Simulation summary

When Sc4In3AlN8 in R3m is calculated with GGA-PBEsol, the computed largest E_g near the Fermi energy is 1.017 eV and the computed energy gap between occupied and unoccupied states is 1.017 eV.
When Cd2SnO4 in Pbam is calculated with LC-ωPBE, the computed largest E_g near the Fermi energy is 7.451 eV and the computed energy gap between occupied and unoccupied states is 7.451 eV.
When As substituting for S (site 1 of 5) in CdZn5S5Se in Cm (1 in 15) is calculated with EV93 (remark: doubtful: the moment doesn't fit the electron count, so bands are partly filled on this k-mesh), the computed largest E_g near the Fermi energy is 1.500 eV and the computed energy gap between occupied and unoccupied states is 0.000 eV.
When Cd substituting for Au in Cs5AuAs2 in R-3m (1 in 4) is calculated with optB86b-vdW, the computed largest E_g near the Fermi energy is 0.519 eV and the computed energy gap between occupied and unoccupied states is 0.000 eV.
When a neutral Al interstitial in monoclinic Ga3Al3P4As2 in Pm, #6 (24-atom supercell) is calculated with r2SCAN+D3(BJ), the computed largest E_g near the Fermi energy is 0.675 eV and the computed energy gap between occupied and unoccupied states is 0.000 eV.
We ran HISS on trigonal MgZn5S5Se in P3m1, #156 and found that its computed largest E_g near the Fermi energy is 3.183 eV and its computed energy gap between occupied and unoccupied states is 3.183 eV.
We ran HSE on rhombohedral HgZn4S4Se in R3m, #160 and found that its computed largest E_g near the Fermi energy is 1.858 eV and its computed energy gap between occupied and unoccupied states is 1.858 eV.
When rhombohedral magnesium gallium aluminum oxide Mg2GaAl3O8 in R3m, #160 is calculated with HSE, the computed largest E_g near the Fermi energy is 5.494 eV and the computed energy gap between occupied and unoccupied states is 5.494 eV.